Computed values

the gas-phase dissociative electron attachment e⁻ + AlOCl2 → AlOCl + Cl⁻ by ωB97M-V//ωB97X-D3(BJ) (remark: not checked against measurements) => thermodynamic threshold (T = 0 K) -0.27 eV